Computed values

PBE0-D3(BJ)//ωB97X-D3(BJ) gives gaseous SiPh(OMe)3 (name: trimethoxy(phenyl)silane) (remark: not checked against measurements) a vertical ionization energy of 8.99 eV and an adiabatic ionisation energy of 8.61 eV. ωB97M-V//ωB97X-D3(BJ) predicts that gaseous FeCl(CO) (name: carbonylchloroiron) (remark: not checked against measurements) has a vertical ionization energy of 8.79 eV and an adiabatic ionisation energy of 8.01 eV. PBE0-D3(BJ)//ωB97X-D3(BJ) gives gaseous TiCpMe2 (name: (cyclopentadienyl)dimethyltitanium) (remark: not checked against measurements) a vertical ionization energy of 6.86 eV, an adiabatic ionisation energy of 6.62 eV, an E(neutral) − E(anion) with both at the neutral equilibrium geometry of 0.29 eV, an adiabatic EA of 0.59 eV and a VDE (anion) of 0.80 eV. ωB97M-V//ωB97X-D3(BJ) gives gaseous Ge(tBu)Cl3 (name: (tert-butyl)trichlorogermane) (remark: not checked against measurements) a vertical ionization energy of 10.35 eV, an adiabatic ionisation energy of 9.43 eV, an adiabatic EA of 1.22 eV and a VDE (anion) of 2.90 eV. PBE0-D3(BJ)//ωB97X-D3(BJ) gives gaseous Fe(NO) (name: nitrosyliron) (remark: not checked against measurements; a ground state's spin is unsure) a vertical ionization energy of 7.37 eV, an adiabatic ionisation energy of 7.24 eV, an E(neutral) − E(anion) with both at the neutral equilibrium geometry of 1.19 eV and an adiabatic EA of 1.23 eV. r2SCAN-D4//ωB97X-D3(BJ) gives gaseous CF2ClI (name: chlorodifluoroiodomethane) (remark: this method's mean absolute error is over its lab check's limit) a vertical ionization energy of 10.00 eV. ωB97M-V//ωB97X-D3(BJ) predicts that gaseous AsFCl2 (name: dichlorofluoroarsine) has a vertical ionization energy of 11.22 eV. B2GP-PLYP-D3(BJ)//ωB97X-D3(BJ) gives gaseous Mg(SiH3)Cl (name: chloro(silyl)magnesium) (remark: not checked against measurements) a vertical ionization energy of 9.59 eV, an adiabatic ionisation energy of 8.85 eV, an E(neutral) − E(anion) with both at the neutral equilibrium geometry of 0.12 eV, an adiabatic EA of 0.80 eV and a VDE (anion) of 1.45 eV. ωB97M-V//ωB97X-D3(BJ) predicts that gaseous C2F2 (name: difluoroacetylene) has a vertical ionization energy of 11.19 eV, an adiabatic ionisation energy of 10.87 eV and an adiabatic EA of 0.56 eV. B2GP-PLYP-D3(BJ)//ωB97X-D3(BJ) gives gaseous IrCp(C2H4)2 (name: (cyclopentadienyl)bis(ethylene)iridium) (remark: not checked against measurements) a vertical ionization energy of 7.54 eV and an adiabatic ionisation energy of 7.08 eV. r2SCAN-D4//ωB97X-D3(BJ) gives gaseous NbCl5 (name: niobium pentachloride) (remark: not checked against measurements) a vertical ionization energy of 10.58 eV, an adiabatic ionisation energy of 10.01 eV, an E(neutral) − E(anion) with both at the neutral equilibrium geometry of 2.59 eV, an adiabatic EA of 2.95 eV and a VDE (anion) of 3.06 eV. B2GP-PLYP-D3(BJ)//ωB97X-D3(BJ) predicts that gaseous PHMe (name: hydrido(methyl)phosphorus) (remark: not checked against measurements) has a vertical ionization energy of 8.84 eV, an adiabatic ionisation energy of 8.69 eV, an E(neutral) − E(anion) with both at the neutral equilibrium geometry of 0.69 eV, an adiabatic EA of 0.76 eV and a VDE (anion) of 0.77 eV. PBE0-D3(BJ)//ωB97X-D3(BJ) predicts that gaseous Rh(SiH3)(CO)3 (name: tricarbonyl(silyl)rhodium) (remark: not checked against measurements) has a vertical ionization energy of 8.59 eV, an adiabatic ionisation energy of 8.21 eV, an E(neutral) − E(anion) with both at the neutral equilibrium geometry of 1.31 eV, an adiabatic EA of 1.68 eV and a VDE (anion) of 2.48 eV. CCSD(T)//ωB97X-D3(BJ) gives gaseous IrF4 (name: iridium tetrafluoride) (remark: not checked against measurements) a vertical ionization energy of 12.54 eV, an E(neutral) − E(anion) with both at the neutral equilibrium geometry of 3.96 eV, an adiabatic EA of 4.31 eV and a VDE (anion) of 4.60 eV. CCSD(T)//ωB97X-D3(BJ) predicts that gaseous MnH(CO)2 (name: dicarbonylhydridomanganese) (remark: not checked against measurements; a ground state's spin is unsure) has a vertical ionization energy of 6.90 eV, an adiabatic ionisation energy of 6.45 eV, an E(neutral) − E(anion) with both at the neutral equilibrium geometry of 0.83 eV and an adiabatic EA of 1.40 eV. r2SCAN-D4//ωB97X-D3(BJ) predicts that gaseous B(vinyl)2 (name: divinylboron) (remark: not checked against measurements) has a vertical ionization energy of 6.60 eV, an adiabatic ionisation energy of 6.59 eV, an E(neutral) − E(anion) with both at the neutral equilibrium geometry of 0.17 eV, an adiabatic EA of 0.60 eV and a VDE (anion) of 0.89 eV. CCSD(T)//ωB97X-D3(BJ) predicts that gaseous CoCl2(NH2) (name: amidodichlorocobalt) (remark: not checked against measurements) has a vertical ionization energy of 9.89 eV, an adiabatic ionisation energy of 9.71 eV, an E(neutral) − E(anion) with both at the neutral equilibrium geometry of 3.27 eV and an adiabatic EA of 3.50 eV. ωB97M-V//ωB97X-D3(BJ) predicts that gaseous RuOF4 (name: tetrafluorooxoruthenium) (remark: not checked against measurements; unsure, as CCSD(T) disagrees) has a vertical ionization energy of 12.41 eV. ωB97M-V//ωB97X-D3(BJ) predicts that gaseous GaCl2(NH3) (name: amminedichlorogallium) (remark: not checked against measurements) has a vertical ionization energy of 7.99 eV, an adiabatic ionisation energy of 6.64 eV, an E(neutral) − E(anion) with both at the neutral equilibrium geometry of 1.40 eV, an electron affinity (adiabatic, anion in loosely held pieces) of 2.47 eV and a vertical electron detachment energy of the weakly bound anionic fragment complex of 3.98 eV. PBE0-D3(BJ)//ωB97X-D3(BJ) gives gaseous HfCl(NMe2)3 (name: chlorotris(dimethylamido)hafnium) (remark: not checked against measurements) a vertical ionization energy of 7.82 eV and an adiabatic ionisation energy of 7.25 eV. r2SCAN-D4//ωB97X-D3(BJ) predicts that gaseous GaMe(NH3) (name: ammine(methyl)gallium) (remark: not checked against measurements) has a vertical ionization energy of 6.87 eV and an adiabatic ionisation energy of 6.50 eV. r2SCAN-D4//ωB97X-D3(BJ) predicts that gaseous MoO2(NMe2) (name: (dimethylamido)dioxomolybdenum) (remark: not checked against measurements) has a vertical ionization energy of 8.16 eV, an adiabatic ionisation energy of 7.85 eV, an E(neutral) − E(anion) with both at the neutral equilibrium geometry of 1.13 eV, an adiabatic EA of 1.32 eV and a VDE (anion) of 1.31 eV. PBE0-D3(BJ)//ωB97X-D3(BJ) predicts that gaseous AsH2(NHMe) (name: (methylamino)arsine) (remark: not checked against measurements) has a vertical ionization energy of 9.00 eV and an adiabatic ionisation energy of 8.07 eV. r2SCAN-D4//ωB97X-D3(BJ) gives gaseous SiCpMe2 (name: (cyclopentadienyl)dimethylsilicon) (remark: not checked against measurements) a vertical ionization energy of 7.11 eV, an adiabatic ionisation energy of 5.51 eV, an E(neutral) − E(anion) with both at the neutral equilibrium geometry of 0.48 eV, an adiabatic EA of 1.13 eV and a VDE (anion) of 1.73 eV.